Relaxed structures from a DFT study of the aqueous oxidation of the Si-H bond of SiH(SiH3)2-H (a cluster model of silicon) by H2O2 with H3O⁺; 3 further explicit waters, its parts already together, one-step oxidation

They can include metastable forms and fragments. Learned potentials proposed many of the starting structures.

The products' complex (19 H, 6 O and 3 Si atoms, charge +1, singlet), relaxed in B3LYP-D4 in a continuum of water:
28
pbc="F F F"
Si 2.545 -2.12 1.846
Si 1.954 0.103 1.365
Si 2.824 0.782 -0.715
H -0.134 0.922 0.834
O -2.635 -0.793 -1.07
O 0.283 0.19 1.365
O -3.482 1.348 0.055
O -1.262 -1.937 0.729
O -0.784 0.421 -2.5
O -0.842 2.031 -0.229
H 2.148 -3.021 0.732
H 1.885 -2.592 3.093
H 4.019 -2.205 2.024
H 2.507 0.992 2.428
H 4.302 0.61 -0.723
H 2.246 -0.049 -1.806
H 2.512 2.208 -0.999
H -1.942 -0.403 -1.691
H -0.695 -1.188 1.05
H -2.593 1.779 0.083
H -3.06 0.021 -0.602
H -3.746 1.231 0.982
H -1.788 -2.218 1.494
H -2.108 -1.306 -0.333
H -1.042 0.738 -3.382
H 0.045 -0.069 -2.633
H -0.731 1.618 -1.116
H -0.429 2.906 -0.282
